Compound  Space group  Case  Functional  Binding energy Eb for Al_Ga^{0} + Al_Ga^{0} ⇌ (Al_Ga-Al_Ga)^{0} (energy released on pairing) [eV]
InGaZnO4 (IGZO)  P2/m  aluminum–aluminum defect pair (Al_Ga–Al_Ga), an ordered alloy  PBE0  -0.01